Calculated properties

TaCrC in P3m1 / DFT-PBEsol / near-Fermi-level density of states (DOS, window half-width ≈ 0.2 eV): 0.433 states/eV per atom / Fermi-surface average of v_F: 3.951 10⁵ m/s
TiMo2Sb in Ama2 / DFT-PBEsol / near-Fermi-level density of states (DOS, window half-width ≈ 0.2 eV): 0.540 states/eV per atom / shear modulus (VRH average): 105.5 GPa / Young's modulus E in the Hill approximation: 270.5 GPa / Hill-averaged Poisson ratio: 0.282 / aggregate compressional wave velocity V_P: 6.124 km/s / aggregate shear-wave velocity V_S: 3.373 km/s
ZnPt2Ga in I4/mmm / hybrid DFT (HSE06) / near-Fermi-level density of states (DOS, window half-width ≈ 0.2 eV): 0.171 states/eV per atom / Fermi-surface average of v_F: 13.46 10⁵ m/s
Zr3In in Pmmm / DFT-PBEsol / near-Fermi-level density of states (DOS, window half-width ≈ 0.2 eV): 1.161 states/eV per atom / shear modulus (VRH average): 42.63 GPa / Young's modulus E in the Hill approximation: 112.1 GPa / intraband plasma frequency ω_p (isotropic average): 4.206 eV / product of resistivity and electron mean free path, averaged over directions: 10.84 10⁻¹⁶ Ω m² / Hill-averaged Poisson ratio: 0.315
Sr2PtCu in R3m / SCAN+rVV10 / near-Fermi-level density of states (DOS, window half-width ≈ 0.2 eV): 0.692 states/eV per atom / Fermi-surface average of v_F: 4.306 10⁵ m/s
Mg2Y3Hf in P4/mmm / DFT (r2SCAN) / near-Fermi-level density of states (DOS, window half-width ≈ 0.2 eV): 0.801 states/eV per atom
NbRuCo2 in P4/mmm, +4.5% shear strain between [001] and [110] / SCAN+rVV10 / near-Fermi-level density of states (DOS, window half-width ≈ 0.2 eV): 0.860 states/eV per atom / Fermi-surface average of v_F: 3.608 10⁵ m/s / strain-induced change in total energy: 14.44 meV per atom / shear component of the stress tensor: 8.301 GPa
YCu2Zn3 in P6/mmm / DFT-PBEsol / near-Fermi-level density of states (DOS, window half-width ≈ 0.2 eV): 0.466 states/eV per atom / shear modulus (VRH average): 54.34 GPa / Young's modulus E in the Hill approximation: 139.6 GPa / elastic stiffness constant C11: 171.8 GPa / elastic stiffness constant C12: 68.68 GPa / elastic stiffness constant C13: 72.39 GPa
BeCdSn2Bi4 in I-4 / hybrid DFT (HSE06) / near-Fermi-level density of states (DOS, window half-width ≈ 0.2 eV): 0.033 states/eV per atom
Sc2HfAg in P4/mmm / DFT (r2SCAN) / near-Fermi-level density of states (DOS, window half-width ≈ 0.2 eV): 1.064 states/eV per atom / Fermi-surface average of v_F: 2.740 10⁵ m/s
LaPd4Zn in Cmmm / DFT-PBEsol / near-Fermi-level density of states (DOS, window half-width ≈ 0.2 eV): 0.390 states/eV per atom
PdSi2 in Fm-3m, on the lattice of PdAl2 / DFT (LDA) / near-Fermi-level density of states (DOS, window half-width ≈ 0.2 eV): 0.329 states/eV per atom / Fermi-surface average of v_F: 7.928 10⁵ m/s
Fe5Ni in P4/mmm, +3% uniaxial strain along [001], other dimensions held / SCAN+rVV10 (remark: not the ground state) / near-Fermi-level density of states (DOS, window half-width ≈ 0.2 eV): 0.678 states/eV per atom / DOS spin polarization near E_F: -59.27 % / maximum local spin moment: 2.845 μ_B
Y3PdGa2 in P4/mmm / mBEEF / near-Fermi-level density of states (DOS, window half-width ≈ 0.2 eV): 0.441 states/eV per atom
Sc4AsSb2Bi in P2/m, -2.4% biaxial strain in the (001) plane / r2SCAN+rVV10+SOC / near-Fermi-level density of states (DOS, window half-width ≈ 0.2 eV): 0.168 states/eV per atom
Mg4Pt3AuGa2 in C2, +3% biaxial strain in the (001) plane / hybrid DFT (HSE06) / near-Fermi-level density of states (DOS, window half-width ≈ 0.2 eV): 0.256 states/eV per atom / strain-induced change in total energy: 15.88 meV per atom / average in-plane stress (tensile positive): 4.691 GPa
BaSrRhNiO6 in F-43m / AM05 (remark: doubtful: the run may have ended in a false, metastable or unconverged electronic or spin state) / near-Fermi-level density of states (DOS, window half-width ≈ 0.2 eV): 1.232 states/eV per atom / maximum local spin moment: 0.003 μ_B
RuRhZnSn in F-43m / optB88-vdW / near-Fermi-level density of states (DOS, window half-width ≈ 0.2 eV): 0.325 states/eV per atom / Fermi-surface average of v_F: 7.057 10⁵ m/s
Ni2P in P-62m / revTPSS / near-Fermi-level density of states (DOS, window half-width ≈ 0.2 eV): 0.580 states/eV per atom
Ti2Cr in Cmcm, -1.5% biaxial strain in the (001) plane, other dimensions held / SOGGA / near-Fermi-level density of states (DOS, window half-width ≈ 0.2 eV): 1.385 states/eV per atom / strain-induced change in total energy: 6.793 meV per atom / average in-plane stress (tensile positive): -5.109 GPa
PtCuAl2 in Cm / optB86b-vdW / near-Fermi-level density of states (DOS, window half-width ≈ 0.2 eV): 0.256 states/eV per atom / Fermi-surface average of v_F: 7.796 10⁵ m/s
Hf4BN3 in Pm-3m / hybrid DFT (HSE06) / near-Fermi-level density of states (DOS, window half-width ≈ 0.2 eV): 0.240 states/eV per atom
Sc3As2Bi in P-3m1 / DFT-PBEsol / near-Fermi-level density of states (DOS, window half-width ≈ 0.2 eV): 0.322 states/eV per atom / shear modulus (VRH average): 40.79 GPa / Young's modulus E in the Hill approximation: 105.0 GPa / elastic stiffness constant C11: 129.1 GPa / elastic stiffness constant C12: 50.29 GPa / elastic stiffness constant C13: 65.64 GPa
LaCoC2 in Amm2 / DFT-PBEsol / near-Fermi-level density of states (DOS, window half-width ≈ 0.2 eV): 0.397 states/eV per atom / Fermi-surface average of v_F: 2.047 10⁵ m/s
Ta3In in P4/mmm / r2SCAN+SOC / near-Fermi-level density of states (DOS, window half-width ≈ 0.2 eV): 0.561 states/eV per atom / Fermi-surface average of v_F: 3.648 10⁵ m/s
Sr2ZnSi3 in Cm / HSE03 / near-Fermi-level density of states (DOS, window half-width ≈ 0.2 eV): 0.189 states/eV per atom
YCuInGa4 in P4/mmm / AM05+SOC / near-Fermi-level density of states (DOS, window half-width ≈ 0.2 eV): 0.398 states/eV per atom
Ag2Te2Se in C2/m / PBEsol+SOC / near-Fermi-level density of states (DOS, window half-width ≈ 0.2 eV): 0.525 states/eV per atom
Sc2S in P4/nmm / SG4 / near-Fermi-level density of states (DOS, window half-width ≈ 0.2 eV): 0.847 states/eV per atom
InAl2P2Sb in P3m1, +3.6% biaxial strain in the (0001) plane / vdW-DF2 / near-Fermi-level density of states (DOS, window half-width ≈ 0.2 eV): 0.086 states/eV per atom / strain-induced change in total energy: 21.06 meV per atom / average in-plane stress (tensile positive): 3.296 GPa
Ti6CSb in R-3 / DFT-PBEsol / near-Fermi-level density of states (DOS, window half-width ≈ 0.2 eV): 0.710 states/eV per atom / shear modulus (VRH average): 73.90 GPa / Young's modulus E in the Hill approximation: 186.8 GPa / elastic stiffness constant C11: 230.1 GPa / elastic stiffness constant C12: 65.96 GPa / elastic stiffness constant C13: 90.00 GPa
Ti2Au4Ni2B in I4/mmm / r2SCAN+rVV10 / near-Fermi-level density of states (DOS, window half-width ≈ 0.2 eV): 0.891 states/eV per atom / DOS spin polarization near E_F: 14.02 % / maximum local spin moment: 1.219 μ_B